Simulation summary

We ran r²SCAN on r²SCAN+rVV10 geometries on an unsupported (101) nanosheet comprising 8 cationic layers of orthorhombic Pca21-Hf₀.₅Zr₀.₅O₂ (polar axis c, Hf and Zr in alternate planes, with 1 × (O²⁻ added on the positive face and O²⁻ taken off on the negative face) per 37 Å² cell) (remark: not checked against measurements; it may have no barrier to the lower form; only metastable) and found that its vacuum level at the polarization's positive face minus that at its negative face is 2.44 eV.
We ran PBEsol on r²SCAN+rVV10 geometries on an unsupported (111) nanosheet comprising 5 cationic layers of orthorhombic Pca21-ZrO₂ (polar axis [001], adsorbed species: OH⁻ (positive face) and H⁺ (negative face), 1 each per 46 Å²) (remark: not checked against measurements; sensitive to the arrangement of H) and found that its vacuum level at the polarization's positive face minus that at its negative face is 0.36 eV.
We ran HSE06 on r²SCAN+rVV10 geometries on an unsupported (101) nanosheet comprising 8 cationic layers of orthorhombic Pca21-HfO₂ (polar along c, each face carrying 1 H₂O per 36 Å² cell, with 1 H⁺ fewer on the positive face and 1 more on the negative face) (remark: not checked against measurements; sensitive to the arrangement of H) and found that its vacuum level at the polarization's positive face minus that at its negative face is -0.23 eV and its change in ionisation energy from the bare film (from the bulk band edge, mean of both faces) is -0.28 eV.